DFT results

- gas-phase dissociative ionization e⁻ + PhNMe2 → C7H8N (SMILES C[N]c1ccccc1) + CH3⁺ + 2 e⁻, parent molecule: N,N-dimethylaniline: PBE0-D3(BJ)//ωB97X-D3(BJ) reaction threshold energy from thermochemistry at 0 K 12.89 eV
- ionizing collision of an electron with a free TaO(NH₂)₃ molecule producing Ta(NH₂)₃ + O⁺ + 2e: r2SCAN-D4//ωB97X-D3(BJ) (remark: not checked against measurements) reaction threshold energy from thermochemistry at 0 K 22.34 eV
- the gas-phase dissociative electron attachment e⁻ + LaMe → La⁻ + CH3: ωB97M-V//ωB97X-D3(BJ) (remark: not checked against measurements; an atom's spin-orbit lowering may be too small) reaction threshold energy from thermochemistry at 0 K 2.45 eV
- O⁻ + NbH⁺ ion-pair channel of gas-phase Nb(O)H under electron impact: r2SCAN-D4//ωB97X-D3(BJ) (remark: not checked against measurements) reaction threshold energy from thermochemistry at 0 K 13.37 eV
- gas-phase ion-pair formation e⁻ + SiEt(NMe2) → SiEt⁺ + NMe2⁻ + e⁻: r2SCAN-D4//ωB97X-D3(BJ) (remark: not checked against measurements) reaction threshold energy from thermochemistry at 0 K 10.22 eV
- Zr(NCO)₃⁺ + NCO⁻ channel in the electron-impact ion-pair dissociation of gas-phase Zr(NCO)₄: r2SCAN-D4//ωB97X-D3(BJ) (remark: not checked against measurements) reaction threshold energy from thermochemistry at 0 K 8.90 eV
- the gas-phase dissociative ionization e⁻ + LuMe2 → LuMe⁺ + CH3 + 2 e⁻: ωB97M-V//ωB97X-D3(BJ) (remark: not checked against measurements) reaction threshold energy from thermochemistry at 0 K 8.65 eV
- gas-phase dissociative ionization e⁻ + Nb(NtBu)H3 → NbH3 + NtBu⁺ (rearranged) + 2 e⁻: r2SCAN-D4//ωB97X-D3(BJ) (remark: not checked against measurements; the double hybrid and the other functionals disagree; a structure keeps a stray imaginary mode) reaction threshold energy from thermochemistry at 0 K 11.75 eV